| crystal | space group | case | functional | remark | mean electron mass [electron masses] | lab value |
|---|---|---|---|---|---|---|
| tetragonal HfGeO₄ | I4̄m2 | - | GGA-PBE | - | 0.51 | - |
| B1 LiCl | - | - | GGA-PBEsol | - | 0.46 | - |
| tetragonal TiSiO₄ | P4̄2₁m | - | LDA | - | 2.00 | - |
| rhombohedral NaLiTa₂O₆ (sodium lithium tantalum oxide) | R3 | - | GGA-PBEsol | doubtful | 0.84 | - |
| 10H-ZnS | P6₃mc | - | LDA | - | 0.15 | ZnS (hexagonal (C6v)): electron mass = 0.28 m_e (single crystal) |
| rhombohedral GeBi₂Te₄ | R3̄m | 4.5 GPa | rev-vdW-DF2 | doubtful | 0.05 | - |
| cubic BaSrHf₂O₆ (barium strontium hafnium oxide) | Fm3̄m | - | GGA-PBE | doubtful: the cell's symmetry or starting geometry may have kept it from a lower structure | 0.47 | - |
| monoclinic Sb₄GaVS₁₀ | Cm | - | GGA-PBE | - | 1.03 | - |
| tetragonal PbWS₄ (lead tungsten sulfide) | I4₁/a | - | GGA-PBEsol | - | 2.01 | - |
| monoclinic InScAl₂N₄ (indium scandium aluminum nitride) | Cm | - | vdW-DF2 | - | 0.25 | - |
| β-Si₃N₄ | P6₃/m | ε_biax = +2% in the (101̄0) plane, all other strains zero | GGA-PBE | - | 0.49 | Si3N4 (amorphous): electron mass = 0.5 m_e (film, approximate value) |
| tetragonal Ba₃HfZr₂O₉ (barium hafnium zirconium oxide) | P4/mmm | - | GGA-PBE | - | 0.51 | - |